| compound | case | functional | result |
|---|---|---|---|
| uncovered GaAs(110) surface | reaction AlMe3 → AlMe2* + Me* (dissociative adsorption), 1.35 nm² cell | r2SCAN+rVV10 | Bader charge of the reacting Ga atom at the transition state 0.89 e; Bader charge of the reacting As atom at the transition state -1.18 e; Bader charge of the reacting Al atom at the transition state 2.30 e; Bader charge of the reacting C atom at the transition state -0.51 e |
| otherwise clean GaN(101̄0), one Sc in the nearest like top site (not bonded to the site) | reaction H* + H* → H2(g) (recombinative desorption) at two bonded surface atoms (Ga-H and N-H), 1.32 nm² cell | r2SCAN+rVV10 | Bader charge of the reacting Ga atom at the transition state 1.61 e; Bader charge of the reacting N atom at the transition state -1.57 e |